Computed values

| compound | symmetry | system | theory | remark | result |
|---|---|---|---|---|---|
| single Ni adatom on 3% biaxially tensile-strained Cu(100) | - | - | r2SCAN+rVV10 | this method missed its lab check on metal adatoms | E_ad, free-atom reference (negative for exothermic adsorption) -3.493 eV |
| diffusion of the Ge interstitial or interstitialcy along the Σ13 (510)[001] symmetric tilt grain boundary in diamond-cubic Si | - | charge 0 | r²SCAN | not checked against measurements | energy of the segregated defect minus that of the same defect in bulk Si -1.87 eV |
| reaction chd* → cyclo[CH2CHCHCHCHCH]* + H* on Mo(110) precovered with 2.3 acac per nm² | - | 1.75 nm² cell, acac: acetylacetonate, chd: 1,3-cyclohexadiene | optB88-vdW//rev-vdW-DF2 | the same calculation in rev-vdW-DF2 missed its lab check on clean surfaces' barriers; the layer has a lower arrangement that the search missed; any barrier to entering the layer is left out | saddle-point energy with respect to the gaseous reactant -1.02 eV |
| SiCl₂ on SiCl-precovered (5.7 nm⁻²) Ni-terminated δ-Ni₂Si(100), b<a<c | - | supercell area of 1.05 nm² | rev-vdW-DF2 | the layer rearranges into a higher form than its reference, and a lower one may exist | q_Bader(ads) 0.19 e; Δφ on adsorption 0.08 eV; highest adsorbate normal-mode frequency (harmonic approximation) 519 cm-1 |
| tetragonal strontium titanate | - | point defect Ir(Ti), charge +2, spin 3/2, about C1 symmetry, nucleus: Ir with 6 O at 1.89 to 1.92 Å, part of the defect and with the most spin | HSE | transition-metal guests' couplings missed their lab check; much of the isotropic part may be the PAW potential's error; the PAW potential made test molecules' isotropic parts too large; some of the distortion may be the host's own; the orbital term is left out, and may be large; the isotropic part lacks core polarization; in a test radical the isotropic part was over 25% off the all-electron value | smallest-magnitude principal value of the ¹⁹³Ir hyperfine tensor -74.6 MHz; ¹⁹³Ir A-tensor principal component (middle by magnitude) -74.7 MHz; largest-magnitude principal value of the ¹⁹³Ir hyperfine tensor -74.8 MHz |
| surface reaction chd(ads) → cyclo[CH₂CHCHCHCHCH](ads) + H(ads) on Ir(100) | - | chd: 1,3-cyclohexadiene | optB88-vdW//rev-vdW-DF2 | the same calculation in rev-vdW-DF2 missed its lab check | energy barrier for the surface reaction from the adsorbed initial state 0.19 eV; saddle-point energy with respect to the gaseous reactant -2.65 eV |
| monoclinic zirconia | P2₁/c, monoclinic | Sc(Zr)–F(O) pair, charge +1, spin 1/2, on the O site with 3 Zr at a mean 2.09 Å, about C1 symmetry, nucleus: Zr with 7 O at 2.04 to 2.26 Å, 2.26 Å from the atom with the most spin | HSE | the isotropic part is numerically unsure by about 3 MHz; the isotropic part lacks core polarization | ⁹¹Zr hyperfine interaction tensor eigenvalue closest to zero 7.59 MHz; zirconium-91 principal hyperfine coupling (intermediate in magnitude) 8.32 MHz; ⁹¹Zr principal hyperfine coupling constant of largest magnitude 9.45 MHz |
| otherwise hydrogen-terminated Ge(001) 2x1 surface | - | reaction GeH3CH3(g) → GeH2CH3* + H* (dissociative adsorption) at the two atoms of one dimer (bare Ge and bare Ge), 2.56 nm² supercell | r2SCAN+rVV10 | - | product-state bond length of the newly formed Ge–Ge bond 2.42 Å; d(H-Ge) of the new bond, product 1.54 Å |